## α-cristobalite SiO2(101) with a single-silanol density of 4.9 nm⁻², band of the Si-O stretch of OH bonded to Si (mixed with the bend of OH bonded to Si; motion of the slab's own bonds; the higher in wavenumber of 2 such; 2 modes per cell) at the reacting site before the step O-H* + Hf(MeCp)2Me(OMe) → O-Hf(MeCp)2Me* + MeOH, simulation cell of 1.6 nm²
PBEsol results
remark: not checked against measurements
IR intensity per cell with the field normal to the surface: 12 km/mol

## a Ga vacancy with added 3 H near the interface of Al2O3 on GaN(0001), 3.4 Å into the GaN from interface 1, the Ga face, (0001), of GaN against Al2O3
HSE06 results
remark: one site in one model; the defect moves or rebonds away from this site; includes a wider rearrangement of the stack; not checked against measurements
total detachment energy of 3 H to free atoms at unchanged charge state +2: 11.00 eV
total detachment energy of 3 H to free atoms at unchanged charge state +1: 13.37 eV
E_b relative to 3 isolated H atoms (E_b > 0 if bound), E_F at the valence band maximum of GaN: 9.25 eV
E_b relative to 3 isolated H atoms (E_b > 0 if bound), E_F at midgap of GaN: 13.22 eV